DFT results

Compound; Space group; System; Theory; Remark; Result
RbLiZn2O3; P42/mnm; n-type carriers; HSE06 + spin-orbit coupling; -; "thermopower at 600 K for a doping level of 1e+18 cm⁻³ -447 μV K⁻¹; thermopower at 600 K for a doping level of 1e+19 cm⁻³ -253 μV K⁻¹; thermopower at 600 K for a doping level of 1e+20 cm⁻³ -94 μV K⁻¹"
Zn2TiF8; C2/m; electrons; r2SCAN + spin-orbit coupling; The electrons are so heavy that they may hop rather than move in bands, which the calculation assumes; "thermopower at 600 K for a doping level of 1e+18 cm⁻³ -804 μV K⁻¹; thermopower at 600 K for a doping level of 1e+19 cm⁻³ -606 μV K⁻¹; thermopower at 600 K for a doping level of 1e+20 cm⁻³ -408 μV K⁻¹; thermopower at 600 K for a doping level of 1e+21 cm⁻³ -213 μV K⁻¹"
Bi2Ge3S6; C2/m; n-type carriers; HSE06 + spin-orbit coupling; -; "thermopower at 600 K for a doping level of 1e+18 cm⁻³ -321 μV K⁻¹; thermopower at 600 K for a doping level of 1e+19 cm⁻³ -238 μV K⁻¹; thermopower at 600 K for a doping level of 1e+20 cm⁻³ -91 μV K⁻¹; thermopower at 600 K for a doping level of 1e+21 cm⁻³ -63 μV K⁻¹"
CaGeF6; R-3; n-type carriers; HSE06 + spin-orbit coupling; -; "thermopower at 600 K for a doping level of 1e+18 cm⁻³ -529 μV K⁻¹; thermopower at 600 K for a doping level of 1e+19 cm⁻³ -332 μV K⁻¹; thermopower at 600 K for a doping level of 1e+20 cm⁻³ -151 μV K⁻¹; thermopower at 600 K for a doping level of 1e+21 cm⁻³ -41 μV K⁻¹"
Sc2Rh5GeB2; P4/mbm; n-type carriers; HSE06 + spin-orbit coupling; -; "thermopower at 600 K for a doping level of 1e+18 cm⁻³ -21 μV K⁻¹; thermopower at 600 K for a doping level of 1e+19 cm⁻³ -21 μV K⁻¹; thermopower at 600 K for a doping level of 1e+20 cm⁻³ -21 μV K⁻¹; thermopower at 600 K for a doping level of 1e+21 cm⁻³ -18 μV K⁻¹"
sodium pentasulfide; Pnma; positive charge carriers (holes); r2SCAN + spin-orbit coupling; -; "thermopower at 600 K for a doping level of 1e+18 cm⁻³ 721 μV K⁻¹; thermopower at 600 K for a doping level of 1e+19 cm⁻³ 523 μV K⁻¹; thermopower at 600 K for a doping level of 1e+20 cm⁻³ 326 μV K⁻¹; thermopower at 600 K for a doping level of 1e+21 cm⁻³ 138 μV K⁻¹"
BaBi2O4; R-3m; positive charge carriers (holes); r2SCAN + spin-orbit coupling; -; "thermopower at 600 K for a doping level of 1e+18 cm⁻³ 737 μV K⁻¹; thermopower at 600 K for a doping level of 1e+19 cm⁻³ 538 μV K⁻¹; thermopower at 600 K for a doping level of 1e+20 cm⁻³ 340 μV K⁻¹; thermopower at 600 K for a doping level of 1e+21 cm⁻³ 146 μV K⁻¹"
NiPt2Se6; C2/m; positive charge carriers (holes); HSE06 + spin-orbit coupling; -; "thermopower at 600 K for a doping level of 1e+18 cm⁻³ -112 μV K⁻¹; thermopower at 600 K for a doping level of 1e+19 cm⁻³ -80 μV K⁻¹; thermopower at 600 K for a doping level of 1e+20 cm⁻³ 117 μV K⁻¹; thermopower at 600 K for a doping level of 1e+21 cm⁻³ 44 μV K⁻¹"